{"formula": "CmO₂", "sg": "Fm3̄m, no. 225", "case": "(111) biaxial strain, ε = -1.5%", "xc": "PBEsol+U", "remark": "doubtful", "electronic density of states near the Fermi level (within about 0.2 eV) [states/eV per atom]": 0.545, "average electron speed at the Fermi level [10⁵ m/s]": 2.171, "spin polarization ratio near the Fermi energy [%]": 100}
{"formula": "RhLi₇", "sg": "Fm3̄m, no. 225", "case": "under +1.12% shear between [001] and [110]", "xc": "LDA", "electronic density of states near the Fermi level (within about 0.2 eV) [states/eV per atom]": 0.403, "E(ε) − E(0) [meV/atom]": 0.121, "shear stress [GPa]": 0.233}
{"formula": "Ti₂CrZn", "sg": "P4/mmm, no. 123", "xc": "WC", "electronic density of states near the Fermi level (within about 0.2 eV) [states/eV per atom]": 0.990, "average electron speed at the Fermi level [10⁵ m/s]": 2.749}
{"formula": "ordered Hf₀.₅Zr₀.₅B₂", "sg": "P6/mmm, no. 191", "case": "(101̄0) biaxial strain, ε = -1%", "xc": "OFR2", "electronic density of states near the Fermi level (within about 0.2 eV) [states/eV per atom]": 0.102, "E(ε) − E(0) [meV/atom]": 4.117, "mean in-plane stress σ_∥ (positive = tensile) [GPa]": -6.343}
{"formula": "ReFe₂Si₃", "sg": "Cmmm, no. 65", "case": "at the lattice parameters of MnFe₂Si₃", "xc": "vdW-DF2", "electronic density of states near the Fermi level (within about 0.2 eV) [states/eV per atom]": 0.724, "spin polarization ratio near the Fermi energy [%]": -17.04, "maximum atom-resolved spin moment [Bohr magnetons]": 1.357}
{"formula": "CaCuAl₄Ge₂", "sg": "R3̄m, no. 166", "xc": "PBEsol", "electronic density of states near the Fermi level (within about 0.2 eV) [states/eV per atom]": 0.206}
{"formula": "MgRh₄CoGa₂", "sg": "P4/mmm, no. 123", "xc": "HSE06", "electronic density of states near the Fermi level (within about 0.2 eV) [states/eV per atom]": 0.291, "spin polarization ratio near the Fermi energy [%]": -12.13, "maximum atom-resolved spin moment [Bohr magnetons]": 2.471}
{"formula": "VB", "sg": "Pnma", "case": "on the lattice of MnB", "xc": "vdW-DF-cx", "electronic density of states near the Fermi level (within about 0.2 eV) [states/eV per atom]": 0.223}